rhombohedral MgMn$_6$Se$_5$Te$_2$ (R3m), fixed MgZn$_6$Se$_5$Te$_2$ cell by PBEsol+DMFT => largest local d moment surviving at long times in the paramagnet 4.776 Bohr magnetons, largest equal-time local magnetic moment of any d shell 4.800 Bohr magnetons
rhombohedral Sb$_3$Al$_5$PAs$_7$ (R3m) by GGA-PBEsol => DOS within ~0.4 eV of E$_F$ 0.228 states/eV per atom
orthorhombic CaAg$_2$SnS$_4$ (I222) by LDA => calculated lowest direct bandgap 1.204 eV
tetragonal Zr$_8$In$_4$Cd$_3$Ga (I4/mmm), -1.5% uniaxial strain parallel to [001] by r²SCAN => volume 21 Å³/atom